At the GGA-PBEsol level, TiCu5Au4 in C2/m shows a cell volume per atom of 14.1 Å^3/atom.
At the r²SCAN level, Ag2ZnSnS4 in Pmc21 shows a theoretical band gap Eg of 0.52 eV.
At the HLE17 level, a sheet of TiS3 in Cmcm (2 layers) shows a conduction band minimum below the vacuum level of 6.29 eV.
According to r²SCAN, selenium substituting for niobium (Se(Nb)) in fergusonite LaNbO4 (1-in-4 replacement) has a substitution energy E_sub of 8.86 eV.
At the OFR2 level, a neutral zirconium-on-bismuth antisite (Zr(Bi)) in HfZrBi in I4mm (27-atom supercell, referenced to the pure elements) (remark: doubtful: it includes the strain energy of another functional's geometry) shows a defect formation enthalpy ΔHf of 1.36 eV.
According to optB88-vdW, a (100) slab of Ga4AlN3P2 in C2 (slab thickness = 11.5 Å) has an ionization energy of 5.49 eV.
At the r²SCAN level, silicon substituting for bismuth (Si(Bi)) (site 2 of 3) in Bi2S3 in P-1 (1-in-12 replacement) shows a volume change per atom of 0.084 %.
According to HISS, In6As5Sb in P-4m2 has a theoretical largest Eg near the Fermi energy of 0.661 eV and a theoretical HOMO-LUMO energy gap ΔEHL of 0.661 eV.
At the GGA-PBEsol level, sodium substituting for indium (Na(In)) in InAs (1-in-16 replacement) shows a substitution energy E_sub of 1.76 eV.
According to HSE, Ba3SiCl2 in Immm has a theoretical HOMO-LUMO energy gap ΔEHL of 0.174 eV.
At the TASK level, a (110) slab of TiTa2 in I4/mmm (slab thickness = 7.0 Å) shows an electronic DOS in a window of about ±0.2 eV centered on the Fermi energy of 1.476 states/eV per atom.
According to r²SCAN+D4, Zn5S3Se2 in C2 has an ε(0) of 8.8.
According to HSE, a (010) slab of MgBe2S3 in Cc (slab thickness = 16.4 Å) has a theoretical band gap Eg of 4.22 eV.
According to r²SCAN, a neutral As-on-P antisite (site 2 of 4) in Ga7AlP4As4 in R3m (48-atom cell) has an average outward relaxation of the first-neighbor shell around the defect of 0.062 angstrom and a maximum host-atom displacement of 0.067 angstrom.
According to optB88-vdW, Mg7Sn in I4/mmm (remark: doubtful: it includes the strain energy of another functional's geometry) has a ΔEf of -0.06 eV per atom.
According to DD-RSH-CAM, niobium substituting for hafnium (Nb(Hf)) in Hf2TiGeO8 in P2/m (1-in-4 replacement) has a theoretical largest Eg near the Fermi energy of 2.594 eV, a theoretical HOMO-LUMO energy gap ΔEHL of 1.707 eV and a largest atomic spin magnetic moment of 0.515 μ_B.